DFT results

BaIrPtGa2 in P4/nmm, (100) surface, 8.7 Å film; r²SCAN; average nearest-neighbor distance 2.635 Å; film thickness measured between the outermost atomic centers 7.015 Å; shortest interatomic distance d_min 2.423 Å
MoTaO4 (100) surface in Cmmm, thickness t = 10.4 Å; r²SCAN; average nearest-neighbor distance 1.962 Å; film thickness measured between the outermost atomic centers 9.659 Å; shortest interatomic distance d_min 1.885 Å
Co2NiGa3 in P-3m1, (10-10) surface, 7.0 Å film; PBEsol; average nearest-neighbor distance 2.364 Å; film thickness measured between the outermost atomic centers 5.858 Å; shortest interatomic distance d_min 2.307 Å
AlZr2Si2 (100) surface in Immm, thickness t = 5.8 Å; r²SCAN; average nearest-neighbor distance 2.601 Å; film thickness measured between the outermost atomic centers 4.154 Å; shortest interatomic distance d_min 2.397 Å
Ta2CSeTe in P3m1, 2D sheet, number of layers: 1; r²SCAN+D3(BJ); average nearest-neighbor distance 2.432 Å; height difference Δz between the highest and lowest atoms 6.041 Å; a-axis length 3.368 Å
SrSn2Se3, (010) film, about 11 Å thick (on the ordered crystal's own axes), with Te for the outermost Se; PBEsol; average nearest-neighbor distance 2.861 Å; height difference Δz between the highest and lowest atoms 10.29 Å; first-neighbor distance from a substitutional site to the film's host atoms 2.945 Å
Pd4Sc2LaMg (11-20) surface in R-3m, thickness t = 11.4 Å; r²SCAN; average nearest-neighbor distance 2.727 Å; film thickness measured between the outermost atomic centers 9.289 Å; shortest interatomic distance d_min 2.651 Å
BaPtGe in P213, (001) surface, 10.1 Å film; r²SCAN; average nearest-neighbor distance 2.642 Å; film thickness measured between the outermost atomic centers 8.719 Å; shortest interatomic distance d_min 2.386 Å
GaFe5 (100) surface in C2/m, thickness t = 6.9 Å; r²SCAN; average nearest-neighbor distance 2.386 Å; film thickness measured between the outermost atomic centers 5.650 Å; shortest interatomic distance d_min 2.302 Å
AuSn5Sb4 in I4/mmm, (100) surface, 4.2 Å film; r²SCAN; average nearest-neighbor distance 2.840 Å; film thickness measured between the outermost atomic centers 3.224 Å; shortest interatomic distance d_min 2.777 Å
Ni13V2 (010) surface in P-1, thickness t = 11.4 Å; r²SCAN; average nearest-neighbor distance 2.398 Å; film thickness measured between the outermost atomic centers 10.86 Å; shortest interatomic distance d_min 2.331 Å
In3ZnAg3 (0001) surface in P63/mmc, thickness t = 11.1 Å; r²SCAN; average nearest-neighbor distance 2.767 Å; film thickness measured between the outermost atomic centers 9.169 Å; shortest interatomic distance d_min 2.699 Å